DFT results

Crystal  Symmetry  System  Functional  Remark  Result
clean (0001) surface of β-Si3N4  -  C atom (bonded to 3 H and Al) of intact adsorbed AlMe2(OiPr), coverage 0.67 per nm²  HSE06 ΔSCF on r2SCAN+rVV10 geometries  its lab check passed, but had no case like this; the surface is metastable, as it has a lower form; at best metastable, as a reacted form is lower  core-level C 1s binding energy (from the vacuum level of the adsorbate-free surface, calibrated to one measured line) 290.33 eV
bare AlN(10-10)  -  C atom (bonded to 3 H and Pt; C-Pt 2.05 Å; one of 2 alike) of adsorbed Pt(MeCp)Me3 (with a ligand detached from its metal), coverage 1.08 per nm²  HSE06 ΔSCF on r2SCAN+rVV10 geometries  not checked against measurements; partly dissociated, with a bond stretched by over 18%  core-level C 1s binding-energy shift (relative to C bonded to 3 H and Pt in gaseous Pt(MeCp)Me3) -0.22 eV
amorphous In-Zn oxide (In:Zn = 2:1)  -  O atom (bonded to 1 In and 3 Zn; 2.98 Å from the defect) at an O vacancy holding one H (charge -1; as H on metal; the missing O was bonded to 2 In and 1 Zn; nearest metals In at 1.4 Å, In at 2.0 Å, Zn at 3.1 Å, Zn at 3.2 Å and In at 3.7 Å)  DFT-r2SCAN  not checked against measurements; a learned potential made the glass; metals trap two of the electrons, and in HSE06 such forms are almost never as stable as charge +1; includes a lasting rearrangement of the glass; without the cell's charged background, about 0.2 eV higher per unit of positive charge; with the core hole its sign may differ  initial-state O 1s binding-energy shift (relative to its element's mean in the defect-free film) -0.22 eV; initial-state O 1s binding-energy shift (relative to the same atom without the defect) -0.17 eV
ZnInGaO4  R3m  Gd on In's site, ordered model, neutral, 1e20 defects/cm³  HSE06 (partly with r2SCAN force constants) + T-matrix and Boltzmann transport  the same calculation in r2SCAN missed its lab check; the real, disordered material conducts heat much less well  mean phonon-defect scattering rate (0.5 THz) 0.0042 ns⁻¹; mean phonon-defect scattering rate (1 THz) 0.073 ns⁻¹; mean phonon-defect scattering rate (1.5 THz) 0.55 ns⁻¹; mean phonon-defect scattering rate (2 THz) 29 ns⁻¹; mean phonon-defect scattering rate (3 THz) 23 ns⁻¹; mean phonon-defect scattering rate (4 THz) 40 ns⁻¹